r²SCAN gives a Zn atom (bonded to 4 O; 3.15 Å from the defect) at an O vacancy (charge 0; the missing O was bonded to 2 In, 1 Ga and 1 Zn; nearest metals In at 1.8 Å, Zn at 1.9 Å, Ga at 2.2 Å, In at 2.7 Å and Zn at 3.2 Å) in amorphous InGaZnO4 (remark: such values missed their lab check; a learned potential made the glass) a quadrupole coupling C_Q of ⁶⁷Zn of 23.1 MHz and a field-gradient asymmetry η of 0.73.
r²SCAN gives a Zn atom (bonded to 5 O; 3.62 Å from the defect) at an O vacancy holding one H (charge +1; as H on metal; the missing O was bonded to 1 Ga and 2 Zn; nearest metals Ga at 1.8 Å, Zn at 1.9 Å, Zn at 2.3 Å, Zn at 2.6 Å and Ga at 3.3 Å) in a-InGaZnO (In:Ga:Zn = 1:3:6) (remark: such values missed their lab check; a learned potential made the glass) a quadrupole coupling C_Q of ⁶⁷Zn of -2.9 MHz and a field-gradient asymmetry η of 0.84.